Calculations on the Ta-La pair (Ta_Hf–La_Hf) in polar orthorhombic hafnium oxide (Pca21, #29) (charge -1, spin 1/2, about C1 symmetry, nucleus: Ta with 7 O at 1.94 to 2.26 Å, part of the defect and with the most spin) with PBEsol on HSE06 geometries (remark: transition-metal guests' couplings missed their lab check; the electron may be partly the host's own; the orbital term is left out, and may be large; the isotropic part lacks core polarization) yield an axial component b of the ¹⁸¹Ta hyperfine tensor (A∥ = A_iso + 2b) of 67.9 MHz.